DFT results

r²SCAN+rVV10 predicts that H2O adsorbed on a full inhibitor layer of acetic acid (bound by AcOH → C2H3O2* + ½ H2; 7.4 per nm²) on bare W(110) (1.48 nm² cell) has a shortest H–O distance between the molecule and the surface (H in the molecule, O in the surface) of 2.07 Å and a sum of the Bader net atomic charges over the adsorbed molecule of -0.01 e. r²SCAN+rVV10 gives H2O adsorbed on a full inhibitor layer of HCOOH (bound by HCOOH + NH2* → CHO2* + NH3; 4.3 per nm²) on non-crystalline Si₃N₄ with 4.3 surface NH₂ and 4.3 surface NH per square nanometer (1.16 nm² surface unit cell) (remark: one patch of a glass that a learned potential made; the slab has a lower form) a shortest H–O distance between the molecule and the surface (H in the molecule, O in the surface) of 1.88 Å and a sum of the Bader net atomic charges over the adsorbed molecule of 0.00 e.